| compound | system | functional | remark | result |
|---|---|---|---|---|
| rupture of the Si–N linkage of Si(NH2)(OH)2-NH2, a molecular model of silicon nitride, by F⁻ together with NH4⁺ in aqueous medium | 3 extra explicit H2O, [preassociated etchant] = 1 M, associative mechanism | DLPNO-CCSD(T)/CBS//B3LYP-D4 plus ωB97M-V/SMD solvation | this method missed its lab check; the change with temperature is unreliable; ωB97M-V's Si-N barriers are far below those from measured etch rates | log10 of the Eyring rate per bond in s⁻¹ (80 °C, 1 mol/L of preassociated etchant) 4.4 |
| the aqueous oxidation of the Si-H bond of SiH2(NH2)-H (a cluster model of hydrogen-rich nitride or polysilazane) by H2O2 | 3 further explicit waters, etchant at 1 mol/L, multistep oxidation | ωB97M-V/C-PCM//B3LYP-D4 | this method missed its lab check; the change with temperature is unreliable; probably overstates the barrier, as another protonated group would leave first; probably too high, as this functional overestimates saddles with a long O-O bond | log10 of the Eyring rate per bond in s⁻¹ (80 °C, 1 mol/L of etchant) -1.9 |
| Si–O bond cleavage of SiH(CH3)2–OSiH3 by H3PO4 in aqueous solution (cluster model of a silylated oxide or low-k dielectric film) | adduct-free direct pathway, 1 M etchant, 3 added explicit waters | PBE0-D3(BJ)/SMD//B3LYP-D4 | this method missed its lab check; the change with temperature is unreliable | log10 of the Eyring rate per bond in s⁻¹ (80 °C, 1 mol/L of etchant) -1.8; log10 of the Eyring rate per bond in s⁻¹ (160 °C, 1 mol/L of etchant) -0.8 |
| the aqueous cleavage of the Si-O bond of Si(OH)F2-OSi(OH)3 (a cluster model of SiO2) by OH⁻ with N(CH3)4⁺ | 3 further explicit waters, etchant at 1 mol/L, its parts already together, associative path | r2SCAN-D4/SMD//B3LYP-D4 | this method missed its lab check; the change with temperature is unreliable | log10 of the Eyring rate per bond in s⁻¹ (80 °C, 1 mol/L of preassociated etchant) 3.2 |
| H3PO4-promoted aqueous-phase hydrolysis of the Si-O linkage in the Si(OH)3-OSiH3 cluster representing SiO2 | extra explicit waters: 3, etchant: 1 M, mechanism: associative | ωB97M-V/SMD//B3LYP-D4 | this method missed its lab check; the change with temperature is unreliable | log10 of the Eyring rate per bond in s⁻¹ (80 °C, 1 mol/L of etchant) -1.2; log10 of the Eyring rate per bond in s⁻¹ (160 °C, 1 mol/L of etchant) -0.7 |
| aqueous cleavage of the In-O bond of In(OH)2(H2O)-OZn(OH)(H2O)2 (a cluster model of an oxide of In, Ga, Zn or Sn, such as IGZO or ITO) by water | microsolvated by 3 additional waters, hydrolysis in pure water | r2SCAN-D4/SMD//B3LYP-D4 | this method missed its lab check; the change with temperature is unreliable; the metal has fewer neighbors than in many solids, so may react far more easily than its film; the metal may hold too few waters; ωB97M-V's barriers on metals are below measured ones; forms with a further bridge, which can be much lower, were left out | log10 of the Eyring rate per bond in s⁻¹ (80 °C, in pure water) 8.7; log10 of the Eyring rate per bond in s⁻¹ (160 °C, in pure water) 9.6 |
| oxalic acid etching of the Zn-O bond of the Zn(OH)(H2O)2-OZn(OH)(H2O)2 cluster (model of an In, Ga, Zn or Sn oxide, e.g. IGZO or ITO) in water | 3 added explicit waters, c(etchant) = 1 mol/L, via initial addition of the new group to the metal | PBE0-D3(BJ)/SMD//B3LYP-D4 | this method missed its lab check; the change with temperature is unreliable; the metal has fewer neighbors than in many solids, so may react far more easily than its film; the metal may hold too few waters; ωB97M-V's barriers on metals are below measured ones; forms with a further bridge, which can be much lower, were left out | log10 of the Eyring rate per bond in s⁻¹ (80 °C, 1 mol/L of etchant) 9.1 |
| the aqueous cleavage of the Ge-O bond of Ge(OH)3-OGe(OH)3 (a cluster model of GeO2) by acid hydrolysis with H3O⁺ | 2 further explicit waters, etchant at 1 mol/L, associative path | r2SCAN-D4/SMD//B3LYP-D4 | this method missed its lab check; the change with temperature is unreliable; probably too high, as the hydronium must stay beside the bond | log10 of the Eyring rate per bond in s⁻¹ (80 °C, 1 mol/L of etchant) 5.7; log10 of the Eyring rate per bond in s⁻¹ (160 °C, 1 mol/L of etchant) 5.3 |
| aqueous-phase acidic Si–Br hydrolysis with H3O⁺ in a Si(SiH3)3–Br cluster representing silicon after halogen etching | extra explicit waters: 4, etchant: 1 M, mechanism: associative | LC-ωPBE-D3(BJ)/SMD//B3LYP-D4 | this method missed its lab check; the change with temperature is unreliable; rough, as its top isn't a saddle; probably too high, as the hydronium must stay beside the bond | log10 of the Eyring rate per bond in s⁻¹ (80 °C, 1 mol/L of etchant) 4.1; log10 of the Eyring rate per bond in s⁻¹ (160 °C, 1 mol/L of etchant) 3.9 |
| Si–O bond-breaking reaction of the HF2⁻ anion with the aluminum silicate cluster Si(OH)3-OAl(OH)2(H2O) in water | extra explicit waters: 3, etchant: 1 M, mechanism: associative | PBE0-D3(BJ)/SMD//B3LYP-D4 | this method missed its lab check; the metal has fewer neighbors than in many solids, so may react far more easily than its film; the metal may hold too few waters; forms with a further bridge, which can be much lower, were left out | log10 of the Eyring rate per bond in s⁻¹ (25 °C, 1 mol/L of etchant) 3.3 |
| hydrolytic cleavage of the tungsten–oxygen bond of the WO3 model compound WO2(OH)-OWO2OH by H2O in an aqueous medium | 1 extra explicit H2O, pure water, hydrolysis | ωB97M-V/C-PCM//B3LYP-D4 | this method missed its lab check; the change with temperature is unreliable; the metal has fewer neighbors than in many solids, so may react far more easily than its film; the metal may hold too few waters; ωB97M-V's barriers on metals are below measured ones; forms with a further bridge, which can be much lower, were left out | log10 of the Eyring rate per bond in s⁻¹ (80 °C, in pure water) 6.4; log10 of the Eyring rate per bond in s⁻¹ (160 °C, in pure water) 7.6 |
| the aqueous cleavage of the Si-O bond of Si(OH)2F-OSi(OH)3 (a cluster model of SiO2) by HF2⁻ | 2 further explicit waters, etchant at 1 mol/L, associative path | ωB97M-V/C-PCM//B3LYP-D4 | this method missed its lab check; the change with temperature is unreliable | log10 of the Eyring rate per bond in s⁻¹ (80 °C, 1 mol/L of etchant) 6.8 |
| aqueous cleavage of the Ti-N bond of Ti(OH)3-NHTi(OH)3 (a cluster model of the oxidised surface of a nitride of Ti) by two HF | pathway with the new ligand coordinating to the metal first, 3 additional explicit waters, preformed etchant complex at 1 mol/L | LC-ωPBE-D3(BJ)/SMD//B3LYP-D4 | this method missed its lab check; the metal has fewer neighbors than in many solids, so may react far more easily than its film; the metal may hold too few waters; ωB97M-V's barriers on metals are below measured ones; forms with a further bridge, which can be much lower, were left out | log10 of the Eyring rate per bond in s⁻¹ (25 °C, 1 mol/L of preassociated etchant) 5.7 |
| aqueous oxidation of the Si-Ge bond of Si(OH)2-Ge on an edge of a ten-atom cage cut from silicon and capped with H, as on a (100) face, with Si elsewhere (a cluster model of SiGe) by H2O2 | with 3 extra water molecules treated explicitly, 1 mol L⁻¹ etchant, oxidation via a multistep mechanism | r2SCAN-D4/SMD//B3LYP-D4 | this method missed its lab check; the change with temperature is unreliable; ωB97M-V's barriers for Ge and SiGe are far above those from measured etch rates | log10 of the Eyring rate per bond in s⁻¹ (80 °C, 1 mol/L of etchant) 3.4 |
| the aqueous cleavage of the Si-O bond of SiH(SiH3)2-OH (a cluster model of silicon) by F⁻ | 3 further explicit waters, etchant at 1 mol/L, associative path | PBE0-D3(BJ)/SMD//B3LYP-D4 | this method missed its lab check; the change with temperature is unreliable; rough, as its top isn't a saddle | log10 of the Eyring rate per bond in s⁻¹ (80 °C, 1 mol/L of etchant) -2.0 |
| reaction Si(SiH3)2(OH)-SiH3 + OH⁻ (Si-Si cleavage, aqueous, Si cluster model) | extra explicit waters: 6, etchant: 1 M, mechanism: associative | LC-ωPBE-D3(BJ)/SMD//B3LYP-D4 | this method missed its lab check; the change with temperature is unreliable | log10 of the Eyring rate per bond in s⁻¹ (80 °C, 1 mol/L of etchant) 4.5 |
| aqueous cleavage of the Si-As bond of SiH2(OH)-AsH2 (a cluster model of arsenic-doped silicon) by acid hydrolysis with H3O⁺ | extra explicit waters: 3, etchant: 1 M, mechanism: associative | DLPNO-CCSD(T)/CBS//B3LYP-D4 plus ωB97M-V/SMD solvation | this method missed its lab check; the change with temperature is unreliable; probably too high, as the hydronium must stay beside the bond | log10 of the Eyring rate per bond in s⁻¹ (80 °C, 1 mol/L of etchant) -2.5; log10 of the Eyring rate per bond in s⁻¹ (160 °C, 1 mol/L of etchant) -1.5 |
| oxidation of the Ge–Si bond in Ge(SiH3)(OH)2-SiH3 (a cluster model of SiGe) by aqueous H2O2 in the presence of NH3 | multi-step oxidation pathway, 3 extra explicit waters, 1 mol L⁻¹ pre-associated etchant | ωB97M-V/C-PCM//B3LYP-D4 | this method missed its lab check; the change with temperature is unreliable; ωB97M-V's barriers for Ge and SiGe are far above those from measured etch rates | log10 of the Eyring rate per bond in s⁻¹ (80 °C, 1 mol/L of preassociated etchant) 4.4 |
| H3PO4-mediated cleavage of the Si–N bond in the Si-rich SiN_x cluster Si(SiH3)3–NHSiH3 in aqueous solution | adduct-free direct pathway, 1 M etchant, 3 added explicit waters | ωB97M-V/C-PCM//B3LYP-D4 | this method missed its lab check; the change with temperature is unreliable; rough, as its top isn't a saddle; ωB97M-V's Si-N barriers are far below those from measured etch rates | log10 of the Eyring rate per bond in s⁻¹ (80 °C, 1 mol/L of etchant) 0.2; log10 of the Eyring rate per bond in s⁻¹ (160 °C, 1 mol/L of etchant) 0.7 |
| Si–N bond-breaking reaction between NH3 and Si(NH2)3-NH2 (silicon nitride in the cluster approximation) under aqueous conditions | extra explicit waters: 3, etchant: 1 M, mechanism: associative | ωB97M-V/C-PCM//B3LYP-D4 | this method missed its lab check; the change with temperature is unreliable; ωB97M-V's Si-N barriers are far below those from measured etch rates | log10 of the Eyring rate per bond in s⁻¹ (80 °C, 1 mol/L of etchant) -1.9 |
| the aqueous cleavage of the Ge-O bond of GeH(SiH3)2-OH (a cluster model of SiGe) by H2O2 (keeping its O-O bond) | 3 further explicit waters, etchant at 1 mol/L, direct path with no adduct | LC-ωPBE-D3(BJ)/SMD//B3LYP-D4 | this method missed its lab check; the change with temperature is unreliable | log10 of the Eyring rate per bond in s⁻¹ (80 °C, 1 mol/L of etchant) -1.6 |
| hydrolytic cleavage of Si(CH3)(OH)2-OH (model cluster for low-k SiOCH) at its Si–O bond with the aid of H3PO4 in aqueous medium | extra explicit waters: 3, etchant: 1 M, mechanism: associative | LC-ωPBE-D3(BJ)/SMD//B3LYP-D4 | this method missed its lab check; the change with temperature is unreliable | log10 of the Eyring rate per bond in s⁻¹ (80 °C, 1 mol/L of etchant) -0.9; log10 of the Eyring rate per bond in s⁻¹ (160 °C, 1 mol/L of etchant) -0.4 |
| NH4⁺-assisted In–O cleavage by aqueous HF2⁻ in the In(OH)2(H2O)-OIn(OH)2(H2O) model of In2O3 | pathway with the new ligand coordinating to the metal first, 3 additional explicit waters, preformed etchant complex at 1 mol/L | LC-ωPBE-D3(BJ)/SMD//B3LYP-D4 | this method missed its lab check; the change with temperature is unreliable; the metal has fewer neighbors than in many solids, so may react far more easily than its film; the metal may hold too few waters; ωB97M-V's barriers on metals are below measured ones; forms with a further bridge, which can be much lower, were left out | log10 of the Eyring rate per bond in s⁻¹ (80 °C, 1 mol/L of preassociated etchant) 4.6 |
| reaction in water of the HF2⁻ anion with the silicon nitride model compound Si(NH2)3-NH2 to break the Si–N bond | extra explicit waters: 4, etchant: 1 M, mechanism: associative | ωB97M-V/C-PCM//B3LYP-D4 | this method missed its lab check; the change with temperature is unreliable; ωB97M-V's Si-N barriers are far below those from measured etch rates | log10 of the Eyring rate per bond in s⁻¹ (80 °C, 1 mol/L of etchant) 3.7 |
| the aqueous oxidation of the Si-Ge bond of Si(OH)3-GeH3 (a cluster model of SiGe) by peracetic acid with HF | 3 further explicit waters, etchant at 1 mol/L, its parts already together, multistep oxidation | r2SCAN-D4/SMD//B3LYP-D4 | this method missed its lab check; the change with temperature is unreliable; ωB97M-V's barriers for Ge and SiGe are far above those from measured etch rates | log10 of the Eyring rate per bond in s⁻¹ (80 °C, 1 mol/L of preassociated etchant) 2.1 |
| the aqueous oxidation of the Si-Ge bond of Si(OH)3-Ge(SiH3)3 (a cluster model of SiGe) by H2O2 | 3 further explicit waters, etchant at 1 mol/L, multistep oxidation | ωB97M-V/C-PCM//B3LYP-D4 | this method missed its lab check; the change with temperature is unreliable; ωB97M-V's barriers for Ge and SiGe are far above those from measured etch rates | log10 of the Eyring rate per bond in s⁻¹ (80 °C, 1 mol/L of etchant) -1.7 |
| hydrolytic cleavage of the scandium–oxygen bond of the Sc2O3 model compound ScCl2(H2O)-OSc(OH)2(H2O) by H2O in an aqueous medium | microsolvated by 3 additional waters, hydrolysis in pure water | PBE0-D3(BJ)/SMD//B3LYP-D4 | this method missed its lab check; the change with temperature is unreliable; the metal has fewer neighbors than in many solids, so may react far more easily than its film; the metal may hold too few waters; ωB97M-V's barriers on metals are below measured ones; forms with a further bridge, which can be much lower, were left out | log10 of the Eyring rate per bond in s⁻¹ (80 °C, in pure water) 5.2; log10 of the Eyring rate per bond in s⁻¹ (160 °C, in pure water) 6.4 |
| aqueous cleavage of the Ge-Ge bond of GeH3-GeH3 (a cluster model of germanium) by water (helped by NH3) | adduct-free direct pathway, 1 M etchant, 3 added explicit waters | ωB97M-V/C-PCM//B3LYP-D4 | this method missed its lab check; the change with temperature is unreliable; ωB97M-V's barriers for Ge and SiGe are far above those from measured etch rates | log10 of the Eyring rate per bond in s⁻¹ (80 °C, 1 mol/L of etchant) -9.2 |
| reaction in water of the H2PO4⁻ anion with the silicon nitride model compound Si(NH2)(OH)2-N(SiH3)2 to break the Si–N bond | extra explicit waters: 3, etchant: 1 M, mechanism: associative | PBE0-D3(BJ)/SMD//B3LYP-D4 | this method missed its lab check; the change with temperature is unreliable; probably overstates the barrier, as another protonated group would leave first; ωB97M-V's Si-N barriers are far below those from measured etch rates | log10 of the Eyring rate per bond in s⁻¹ (80 °C, 1 mol/L of etchant) 7.4; log10 of the Eyring rate per bond in s⁻¹ (160 °C, 1 mol/L of etchant) 6.9 |
| acid-promoted hydrolysis of the Ti–N linkage in TiF3-NH2, a molecular model of surface-oxidised titanium nitride, by H3O⁺ in the aqueous phase | hydrolytic pathway, 1 M etchant, 3 added explicit waters | PBE0-D3(BJ)/SMD//B3LYP-D4 | this method missed its lab check; the change with temperature is unreliable; the metal has fewer neighbors than in many solids, so may react far more easily than its film; the metal may hold too few waters; ωB97M-V's barriers on metals are below measured ones | log10 of the Eyring rate per bond in s⁻¹ (80 °C, 1 mol/L of etchant) 2.5; log10 of the Eyring rate per bond in s⁻¹ (160 °C, 1 mol/L of etchant) 4.5 |
| the aqueous cleavage of the Si-N bond of Si(CH3)(OH)2-NHSiH3 (a cluster model of SiCN) by two HF | 3 further explicit waters, etchant at 1 mol/L, its parts already together, associative path | ωB97M-V/C-PCM//B3LYP-D4 | this method missed its lab check; the change with temperature is unreliable; ωB97M-V's Si-N barriers are far below those from measured etch rates | log10 of the Eyring rate per bond in s⁻¹ (80 °C, 1 mol/L of preassociated etchant) 5.2 |
| aqueous cleavage of the Si-O bond of Si(OH)2-O in the ring Si(OH)2O(SiH2O)3 (a cluster model of SiO2) by HO2⁻ (keeping its O-O bond) | extra explicit waters: 3, etchant: 1 M, mechanism: associative | LC-ωPBE-D3(BJ)/SMD//B3LYP-D4 | this method missed its lab check; the change with temperature is unreliable | log10 of the Eyring rate per bond in s⁻¹ (80 °C, 1 mol/L of etchant) 3.4 |